compound & case & functional & remark & local s spin magnetization inside the PAW sphere [electrons] & p spin population ρp inside the atom's PAW sphere [electrons] & d contribution to the atomic spin moment inside the PAW sphere [electrons] \\
\hline
amorphous indium zinc oxide with an atomic In:Zn ratio of 1:3 & Zn atom (neighbours O at 1.93, 1.93, 2.00 and 2.00 Å; nearest metal Zn at 2.82 Å; 2.71 Å from the defect) at an O vacancy holding two H (charge +1; as two H on metals; the missing O was bonded to 4 Zn; nearest metals Zn at 1.7 Å, Zn at 2.0 Å, Zn at 2.5 Å, Zn at 3.2 Å and Zn at 3.5 Å) & DFT-r2SCAN & a learned potential made the glass; the structure isn't a minimum in HSE06; this form is never the stable one in HSE06 & -0.002 & -0.002 & 0.004 \\